First-principles data

## Cu6In5AlO12 (P-31m)
r2SCAN+U results
calculated VBM–CBM gap: 1.10 eV